DFT results

With r²SCAN+rVV10, we obtain for K2TaNbO6 in P4/mmm (+3.6% shear strain between [100] and [001]) (remark: doubtful) an effective mass of electrons of 0.42 m₀.

Calculations on SnWO5 in I4mm, No. 107 with GGA-PBEsol (remark: doubtful) yield an effective mass of electrons of 1.08 m₀.